When Cd2Hg3Zn3S8 [#156] is calculated with r2SCAN (remark: doubtful), the lattice thermal conductivity along the c axis at 300 K is 0.647 W/(m K).
We ran PET-OMat-S (machine-learned potential) on SrRhAs [P63/mmc] and found that its shear modulus (Hill average) is 25.60 GPa, its Young's modulus (Hill average) is 68.13 GPa, its elastic constant C11 is 131.4 GPa, its elastic constant C12 is 87.50 GPa, its elastic constant C13 is 33.90 GPa and its elastic constant C33 is 77.65 GPa.
When Zn5S3Se2 [R3m] is calculated with HSE06, the calculated smallest direct gap is 2.618 eV.
When Nd3SrN [#221] is calculated with HISS (remark: doubtful: the cells may be in different spin or electronic states, so their differences needn't come from the stated change), the volume is 29.0 Å³ per atom.
When La4Si3GeO14 [Pm] is calculated with DD-r2SCANH, the calculated band gap is 7.89 eV.
We ran LDA on ScPd2Cu [#123] and found that its formation energy is -0.75 eV per atom.
We ran PBEsol on Eu2FeH6 [Fm-3m] (+0.5% biaxial strain in the (001) plane) and found that its volume is 10.1 Å³ per atom.
We ran PET-OMAD-S (machine-learned potential) on In2AsSb [#115] and found that its elastic constant C44 is 28.37 GPa, its Poisson's ratio (Hill average) is 0.295, its Vickers hardness (empirical estimate) is 3.250 GPa, its longitudinal speed of sound in a polycrystal is 3.618 km/s, its transverse speed of sound in a polycrystal is 1.953 km/s and its elastic Debye temperature is 205.8 K.
When BaV2PdO8 [P-3] is calculated with PBEsol, the static dielectric constant is 12.7.
We ran PBEsol on AlBP2 [#156] and found that its calculated band gap is 0.31 eV.
We ran PBEsol on MgCdO2 [R3m] (+1.2% biaxial strain in the (0001) plane) and found that its lowest optical phonon at the zone centre (negative if imaginary) is 87.97 cm⁻¹, its mean lattice thermal conductivity at 300 K is 21.08 W/(m K), its lattice thermal conductivity across the c axis at 300 K is 24.76 W/(m K) and its mean lattice thermal conductivity at 300 K with a single isotope of each element is 22.42 W/(m K).
We ran r2SCAN on LiTl2AlF6 [#225] and found that its volume is 13.5 Å³ per atom.
We ran r2SCAN+D3(BJ) on Al5P3Sb2 [R3m] and found that its calculated smallest direct gap is 0.913 eV.
We ran EAM (force field) on Cu3Ag3Al2 [#189] and found that its bulk modulus is 94 GPa.
When LaCo2SbAs [Fmm2] is calculated with PBEsol+SOC, the calculated band gap is 0.00 eV.
When MgCd2HgTe4 [#156] is calculated with r2SCAN, the volume is 35.0 Å³ per atom.